DFT results

compound	case	method	remark	result
amorphous oxide with a metal composition of In:Ga:Zn = 2:1:3	Zn atom (neighbours O at 1.92, 1.96 and 1.99 Å; H at 1.65 Å; nearest metal Zn at 2.59 Å; 1.65 Å from the defect) at interstitial H (charge -1; as H on metal; nearest metals Zn at 1.6 Å, Zn at 1.7 Å, Ga at 2.5 Å, Zn at 2.5 Å and Ga at 3.0 Å)	HSE06 ΔSCF on r2SCAN geometries	not checked against measurements; a learned potential made the glass; usually not the lowest form at this charge; without the cell's charged background, about 0.2 eV higher per unit of positive charge	EB(Zn 2p) − ⟨EB(Zn 2p, defect-free film)⟩ 0.28 eV
amorphous Ga-Zn oxide (Ga:Zn = 1:2)	Zn atom (with a share of the trapped electrons; neighbours O at 2.05, 2.07 and 2.12 Å; nearest metal Zn at 2.38 Å; 1.41 Å from the defect) at an O vacancy with one H 4.0 Å away (charge -1; as H on metal; the missing O was bonded to 1 Ga and 2 Zn; the metals nearest to the vacant site are Zn at 1.4 Å, Zn at 1.7 Å, Ga at 2.1 Å, Ga at 3.1 Å and Zn at 3.2 Å)	r2SCAN ΔSCF	not checked against measurements; a learned potential made the glass; metals trap two of the electrons, and in HSE06 such forms are almost never as stable as charge +1; without the cell's charged background, about 0.2 eV higher per unit of positive charge	EB(Zn 2p) − ⟨EB(Zn 2p, defect-free film)⟩ -0.07 eV
amorphous In-Ga-Zn oxide (In:Ga:Zn = 4:2:3)	Zn atom (neighbours O at 1.94, 1.94 and 2.06 Å; H at 1.58 Å; nearest metal Zn at 2.87 Å; 1.58 Å from the defect) at interstitial H (charge -1; as H on metal; nearest metals Zn at 1.6 Å, In at 2.0 Å, Zn at 2.7 Å, Zn at 2.8 Å and Zn at 3.1 Å)	r2SCAN ΔSCF	not checked against measurements; a learned potential made the glass; usually not the lowest form at this charge; includes a lasting rearrangement of the glass; without the cell's charged background, about 0.2 eV higher per unit of positive charge	EB(Zn 2p) − ⟨EB(Zn 2p, defect-free film)⟩ 0.11 eV
amorphous Ga-Zn oxide (Ga:Zn = 2:1)	Zn atom (with a share of the trapped electrons; neighbours O at 1.99, 2.00 and 2.06 Å; nearest metal Ga at 2.56 Å; 4.32 Å from the defect) at interstitial H (charge -1; as a hydroxyl; nearest metals Ga at 2.4 Å, Ga at 2.4 Å, Ga at 2.7 Å, Zn at 2.8 Å and Ga at 3.1 Å)	HSE06 ΔSCF on r2SCAN geometries	not checked against measurements; a learned potential made the glass; metals trap two of the electrons; includes a lasting rearrangement of the glass; without the cell's charged background, about 0.2 eV higher per unit of positive charge	EB(Zn 2p) − ⟨EB(Zn 2p, defect-free film)⟩ -0.40 eV
amorphous Al2O3 on amorphous In3GaZn2O8	Zn atom (bonded to 3 O at 1.99 to 2.12 Å and 1 Zn at 2.48 Å; 2.0 Å from the defect's centre; 7.3 Å into the amorphous In3GaZn2O8 from the other interface) at an O vacancy (charge 0; 6.8 Å into the amorphous In3GaZn2O8 from the interface) in a stack	r2SCAN ΔSCF on HSE06 geometries	atoms' shifts narrowly missed their lab check; one small model of the interface; includes a wider rearrangement of the stack; atoms move off their sites	defect-induced shift in the Zn 2p binding energy of the same atom -0.58 eV
amorphous oxide with a metal composition of In:Ga:Zn = 1:3:2	Zn atom (neighbours O at 1.91, 1.93 and 2.02 Å; H at 1.82 Å; nearest metal Zn at 3.00 Å; 1.82 Å from the defect) at interstitial H (charge -1; as H on metal; nearest metals Zn at 1.8 Å, In at 2.0 Å, Zn at 2.0 Å, Ga at 3.1 Å and Zn at 3.6 Å)	HSE06 ΔSCF on r2SCAN geometries	not checked against measurements; a learned potential made the glass; usually not the lowest form at this charge; includes a lasting rearrangement of the glass; without the cell's charged background, about 0.2 eV higher per unit of positive charge	EB(Zn 2p) − ⟨EB(Zn 2p, defect-free film)⟩ 0.11 eV
amorphous Al₂O₃ film on amorphous InGaZn₄O₇	Zn atom (bonded to 1 N at 1.90 Å and 3 O at 1.96 to 2.18 Å; bonded to the added N; 0.1 Å into the amorphous Al2O3 from the interface) at an O vacancy with 2 N in place of 2 O beside it (charge 0; 0.7 Å into the amorphous Al2O3 from the interface) in a stack	HSE06 ΔSCF	atoms' shifts narrowly missed their lab check; one small model of the interface; includes a wider rearrangement of the stack; atoms move off their sites	defect-induced shift in the Zn 2p binding energy of the same atom 0.18 eV
amorphous oxide with a metal composition of In:Ga:Zn = 1:4:1	Zn atom (neighbours O at 1.93, 2.06, 2.08 and 2.10 Å; H at 1.68 Å; nearest metal Ga at 2.96 Å; 1.68 Å from the defect) at an O vacancy holding one H (charge -1; as H on metal; the missing O was bonded to 2 Ga and 1 Zn; nearest metals Ga at 1.5 Å, Ga at 1.5 Å, Zn at 2.1 Å, Zn at 3.5 Å and Zn at 3.6 Å)	HSE06 ΔSCF on r2SCAN geometries	not checked against measurements; a learned potential made the glass; metals trap two of the electrons, and in HSE06 such forms are almost never as stable as charge +1; without the cell's charged background, about 0.2 eV higher per unit of positive charge	EB(Zn 2p) − ⟨EB(Zn 2p, defect-free film)⟩ -0.68 eV